Simulation summary

Formula	Symmetry	System	Method	Remark	Result
isolated neutral Mo–Ba diatomic system	-	lowest electronic state found, unrestricted calculation	scalar-relativistic Hartree-Fock	unlike r2SCAN's	net number of unpaired electrons at 0.5 Å 0.00; net number of unpaired electrons at 1.2 Å 0.00; net number of unpaired electrons at 1.5 Å 2; net number of unpaired electrons at 1.6 Å 2; net number of unpaired electrons at 1.8 Å 2; net number of unpaired electrons at 2 Å 4
Sc₃Rh₅B₂	P4/mbm	r2SCAN lattice parameters and atomic positions	r2SCAN + SOC	-	Fermi velocity averaged over the Fermi surface 4.73 ×10⁵ m/s
half-Heusler MgCuSn	-	r2SCAN lattice parameters and atomic positions	r2SCAN + Boltzmann transport with a constant mean free path	not checked against measurements	[ρ(B) − ρ(0)]/ρ(0) (orbital, B ⊥ J, mean of three axes, Bλ = 100 T nm) 0.81 %; [ρ(B) − ρ(0)]/ρ(0) (orbital, B ⊥ J, mean of three axes, Bλ = 1000 T nm) 23 %; orbital LMR at B × MFP = 100 T nm (mean of three axes) 0.89 %; orbital LMR at B × MFP = 1000 T nm (mean of three axes) 19 %
bixbyite In2O3	Ia-3	Na on In's site, in its lowest form at each charge	HSE06	not checked against measurements	ΔE^f (q = -2, EF = Ev, hydrostatic, ΔV/V0 = -1.5%) 93 meV; ΔE^f (q = -2, EF = Ev, hydrostatic, ΔV/V0 = +1.5%) -101 meV; E_f(ε) − E_f(0) for charge state q = -2 with EF at the VBM, biaxial strain ε = -2% in the (001) plane, most favorable orientation 30 meV; E_f(ε) − E_f(0) for charge state q = -2 with EF at the VBM, biaxial strain ε = +2% in the (001) plane, most favorable orientation -225 meV; formation enthalpy change of the defect in charge state -2 with uniaxial loading along [110] to -1% strain, preferred orientation, Fermi energy at the valence-band edge 4 meV; formation enthalpy change of the defect in charge state -2 with uniaxial loading along [110] to +1% strain, preferred orientation, Fermi energy at the valence-band edge -36 meV
trigonal lithium metaniobate	-	point defect La(Li)	HSE06	-	zero-phonon transition energy for hole capture by the q = +1 defect 4.35 eV; E_rel (h⁺ capture at q = +1) 0.46 eV; mean phonon energy ħω for hole capture at q = +1 61 meV; lower bound on the HR factor for hole capture at charge +1 7.7; ΔEb (classical, nonradiative hole capture, q = +1) 8.13 eV; PL band maximum ħω_max for radiative capture of a VBM hole in charge state +1 3.89 eV
zincite (zinc monoxide)	-	Hᵢ–V(O), net magnetization 0 μB (q = +3), 1 μB (q = +2), metastable geometry for q = +3	HSE06	one charge is never the lowest (negative U); the pair isn't bound at some charges; one vibration describes it poorly; such barriers missed their lab check, and real ones can be far lower	classical hole-capture energy barrier from the crossing of the configuration-coordinate curves, initial charge +2 0.00 eV
tantalum(III) nitride	P6̄m2	WC-type structure, in hydrostatic tension	r²SCAN	past the first instability in r2SCAN	lowest phonon frequency at 12% mean linear strain (small-supercell wavevectors, translational modes excluded, negative if imaginary) -3.26 THz
NaPb₃	Pm3̄m	r2SCAN lattice parameters and atomic positions	HSE06 + Boltzmann transport with a constant mean free path	the same calculation in r2SCAN missed its lab check	apparent Hall density at T = 295 K based on the magnitude of the average RH 6.67 ×10²² cm⁻³; Hall-effect mobility at 295 K per nm of carrier mean free path 0.930 cm² V⁻¹ s⁻¹
bare Rh(111) surface	-	W atom (bonded to 6 F, and to Rh of the surface) of intact adsorbed WF6, surface coverage 1.01 nm⁻²	r2SCAN ΔSCF on r2SCAN+rVV10 geometries	not checked against measurements; less sure for a transition metal in a compound	work-function-corrected W 4f7/2 binding energy shift vs. W with 6 bonded F neighbours in WF₆ vapour (Φ of the adsorbate-free surface added) -6.39 eV; initial-state (IS) shift of the W 4f7/2 core-electron binding energy from that of W attached to 6 F in gaseous WF₆, corrected by adding the adsorbate-free surface's work function -2.36 eV; core-hole screening part of ΔEB(W 4f7/2) relative to W coordinated by 6 F in WF₆(g), with the adsorbate-free work function Φ added -4.03 eV
non-crystalline SiO₂ with 4.1 surface OH groups per square nanometer	-	reaction O-[C3H9Si]* + ZnEt2 → O-ZnEt* + [C3H9Si]Et (ZnEt2 = diethylzinc) at a full inhibitor layer of (dimethylamino)trimethylsilane (bound by SiMe3(NMe2) + H* → SiC3H9* + C2H7N; 2.8 per nm²), lateral cell area: 1.45 nm²	r2SCAN+rVV10	not checked against measurements; one patch of a glass that a learned potential made; the slab has a lower form	ETS − E(separated reactants) 1.42 eV; barrier height measured from the adsorbed state 1.99 eV; final-state energy with products adsorbed, relative to reactants at infinite separation -0.47 eV; E(separated products) − E(separated reactants) 0.06 eV
gas-phase dissociation Ru(allyl)Br(CO)2⁻ → Ru(allyl)(CO)2 + Br⁻	-	-	ωB97M-V//ωB97X-D3(BJ)	not checked against measurements	0 K dissociation energy 1.29 eV
abstraction reaction RhCl₃ + H → RhCl₂ + HCl in the gas phase	-	-	PBE0-D3(BJ)//ωB97X-D3(BJ)	the same calculation in ωB97M-V missed its lab check on transition metals' reaction enthalpies; a ground state's spin is unsure	molar reaction enthalpy ΔrH at T = 298 K -229.3 kJ/mol